With ωB97X-D3(BJ), we obtain for the gas-phase protolysis Ga(CH3O)2(CH3) + CH3OH → Ga(CH3O)3 + CH4 a Ga-C distance (reacting bond in the first reactant) of 1.94 Å, a Ga-C Mayer bond order (reacting bond in the first reactant) of 1.11, a Hirshfeld charge on the Ga in the first reactant of 0.62 e, a H-O distance (reacting bond in the second reactant) of 0.96 Å and a H-O Mayer bond order (reacting bond in the second reactant) of 0.98.